Simulation summary

With rev-vdW-DF2, we obtain for the elementary step MoCl* → Mo* + Cl* on Mo(110) in the presence of 14.3 preadsorbed Si* per nm² (supercell area of 1.12 nm²) (remark: this method missed its lab check on clean surfaces' barriers; the barrier may be too high, as the path starts above the reactants' lowest state; the surface itself rearranges) an energy of the transition state less that on the clean surface, both relative to the gas of 0.10 eV.